First-principles data

- Sm2VO4(PO4) (C2/m): Boltzmann equation in r2SCAN relative coherence contribution to the lattice thermal conductivity at 300 K (BTE, r2SCAN) 5 %, isotropic average of the lattice thermal conductivity at 300 K at the r2SCAN level 7.59 W/mK, κL anisotropy (max/min) at 300 K from the r²SCAN phonon BTE 1.59, lattice thermal conductivity along the least conductive direction at 300 K (BTE, r2SCAN) 5.80 W/mK, mean phonon Γ/ω (r2SCAN, 300 K) 1.7 %
- TlCl3 (C2/m): r2SCAN+rVV10 (remark: without LO-TO splitting) highest optical phonon frequency at Γ 258 1/cm
- ordered Mg0.25Cd0.75O (Pmn2_1): a calculation of effective masses (r2SCAN on HSE06's structure, without spin-orbit coupling) average hole effective mass 2.55 mₑ, DOS effective mass of electrons mde 0.20 mₑ, electron effective mass in the lightest direction 0.20 mₑ, heaviest principal electron mass 0.21 mₑ, energy separation to the next conduction band at the CBM 4.02 eV, hole density-of-states effective mass 3.02 mₑ
- NaLi2Br3 (P-3m1): r²SCAN volume 22.5 A^3/atom